Calculated properties

monoclinic Cu2Co3O5 (C2/m) was studied in r²SCAN+U, where its theoretical density equals 6.50 g/cm³ and its formation energy with respect to competing phases equals 46 meV atom⁻¹.

monoclinic TlAgRhMo2O3(PO4)3 (P2_1/m) was studied in r²SCAN+U, where its theoretical density equals 5.10 g/cm³ and its formation energy with respect to competing phases equals 54 meV atom⁻¹.

tetragonal HfGe3 (I4/mmm) was studied in r2SCAN, where its theoretical density equals 9.10 g/cm³, its formation energy with respect to competing phases equals 304 meV atom⁻¹, its cohesive energy equals 4.56 eV atom⁻¹ and its DOS(EF) equals 0.47 per eV per atom.

Within r²SCAN+rVV10, orthorhombic CaPbCdSnTe4 (Pmmm) is found to have a theoretical density of 6.52 g/cm³, a cohesive energy of 3.27 eV atom⁻¹ and a DOS(EF) of 0.086 per eV per atom.

full-Heusler Ir2MnAl was studied in r2SCAN, where its theoretical density equals 14.11 g/cm³, its formation energy with respect to competing phases equals 18 meV atom⁻¹, its cohesive energy equals 6.02 eV atom⁻¹ and its DOS(EF) equals 0.44 per eV per atom.

orthorhombic SrAuSnF7 (Cmme) was studied in r2SCAN, where its theoretical density equals 5.18 g/cm³, its formation energy with respect to competing phases equals 98 meV atom⁻¹ and its cohesive energy equals 4.19 eV atom⁻¹.

Within r2SCAN, monoclinic Ti2Nb3Te4 (C2/m) (NSP calculation) is found to have a theoretical density of 7.45 g/cm³, a cohesive energy of 4.82 eV atom⁻¹ and a DOS(EF) of 0.486 per eV per atom.

orthorhombic LiScZrON2 (Imm2) was studied in r²SCAN+rVV10, where its theoretical density equals 4.62 g/cm³ and its cohesive energy equals 6.34 eV atom⁻¹.

Within r2SCAN, MgSe (P4/nmm) is found to have a theoretical density of 3.45 g/cm³, a formation energy with respect to competing phases of 147 meV atom⁻¹ and a cohesive energy of 3.44 eV atom⁻¹. Measurements on MgSe (cubic) find a density of 4.2 g/cm³. Measurements on MgSe (phase not stated) find a cohesive energy of 662 kJ/mol (heats of formation).

Within r²SCAN+rVV10, cuprite cuprous oxide is found to have a theoretical density of 6.28 g/cm³ and a cohesive energy of 4.19 eV atom⁻¹. Experimentally, Cu2O (Pn-3m) has a density of 6 g/cm³ (cubic) and a cohesive energy of 1094.4 kJ/mol (298.15 K, atomisation enthalpy at 298 K).

orthorhombic LaMnAlO4 (Pca2_1) was studied in r²SCAN+U, where its theoretical density equals 5.70 g/cm³ and its formation energy with respect to competing phases equals 145 meV atom⁻¹.

Within r²SCAN+rVV10, Ag2InSbO6 (Fmmm) is found to have a theoretical density of 7.05 g/cm³, a formation energy with respect to competing phases of 186 meV atom⁻¹ and a cohesive energy of 3.85 eV atom⁻¹.

rhombohedral Fe4Mo3O15 (R3) was studied in r²SCAN+U, where its theoretical density equals 3.36 g/cm³ and its formation energy with respect to competing phases equals 98 meV atom⁻¹.

MoN2 (P63/mmc) was studied in r2SCAN, where its theoretical density equals 7.23 g/cm³ and its formation energy with respect to competing phases equals 36 meV atom⁻¹.

Within r²SCAN+rVV10, triclinic Ti2CN4 (P-1) is found to have a theoretical density of 3.13 g/cm³, a formation energy with respect to competing phases of 91 meV atom⁻¹, a cohesive energy of 6.35 eV atom⁻¹ and a DOS(EF) of 0.14 per eV per atom.

Within r2SCAN, monoclinic Pt3RhO5 (Pm) is found to have a theoretical density of 11.43 g/cm³, a formation energy with respect to competing phases of 69 meV atom⁻¹, a cohesive energy of 4.66 eV atom⁻¹ and a DOS(EF) of 0.38 per eV per atom.

Within r2SCAN, rhombohedral GdBiO3 (R-3) is found to have a theoretical density of 8.66 g/cm³, a formation energy with respect to competing phases of 81 meV atom⁻¹ and a cohesive energy of 5.42 eV atom⁻¹.

monoclinic InTaS4 (P2_1) was studied in r²SCAN+rVV10, where its theoretical density equals 5.09 g/cm³, its formation energy with respect to competing phases equals 324 meV atom⁻¹, its cohesive energy equals 4.50 eV atom⁻¹ and its DOS(EF) equals 0.02 per eV per atom.

rhombohedral TiRuS3 (R-3) was studied in r²SCAN+rVV10, where its theoretical density equals 4.83 g/cm³ and its cohesive energy equals 5.25 eV atom⁻¹.

tetragonal Pb2S (P4/nmm) was studied in r²SCAN+rVV10, where its theoretical density equals 8.90 g/cm³, its formation energy with respect to competing phases equals 16 meV atom⁻¹, its cohesive energy equals 3.53 eV atom⁻¹ and its DOS(EF) equals 0.20 per eV per atom.

Within r²SCAN+U, trigonal ZnMnO2 (P3m1) is found to have a theoretical density of 5.04 g/cm³ and a formation energy with respect to competing phases of 17 meV atom⁻¹.

monoclinic Ba2WPN5 (P2_1/m) was studied in r2SCAN, where its theoretical density equals 5.47 g/cm³, its formation energy with respect to competing phases equals 8 meV atom⁻¹ and its cohesive energy equals 5.38 eV atom⁻¹.

Within r2SCAN, InAlO (P21/c) is found to have a theoretical density of 5.15 g/cm³, a formation energy with respect to competing phases of 80 meV atom⁻¹, a cohesive energy of 4.70 eV atom⁻¹ and a DOS(EF) of 0.09 per eV per atom.

Within r2SCAN, Sn5Ge4 (P3) is found to have a theoretical density of 5.49 g/cm³, a formation energy with respect to competing phases of 59 meV atom⁻¹, a cohesive energy of 3.48 eV atom⁻¹ and a DOS(EF) of 0.13 per eV per atom.